Calculated properties

crystal; system; method; result
gaseous ZnCl(NHMe); -; PBE0-D3(BJ); "R(Zn-Cl), central atom-ligand 2.074 Å; R(Zn-N), central atom-ligand 1.794 Å; IAO atomic charge at the Zn center 1.33 e; Bader charge of the central Zn atom 1.08 e"
gaseous ZnCl2(thf); name: dichloro(tetrahydrofuran)zinc; ωB97X-D3(BJ); "center-to-ligand Zn-Cl separation 2.137 Å; interatomic distance d(Zn-O) 2.075 Å; Cl–Zn–Cl angle 149 degrees; Cl–Zn–O angle 105 degrees"
gaseous ZnCl2; -; PBE0-D3(BJ); "R(Zn-Cl), central atom-ligand 2.066 Å; IAO atomic charge at the Zn center 1.34 e; Bader charge of the central Zn atom 1.11 e"
gaseous ZnCl(OiPr); -; PBE0-D3(BJ); "R(Zn-Cl), central atom-ligand 2.068 Å; R(Zn-O), central atom-ligand 1.759 Å; IAO atomic charge at the Zn center 1.37 e; Bader charge of the central Zn atom 1.16 e"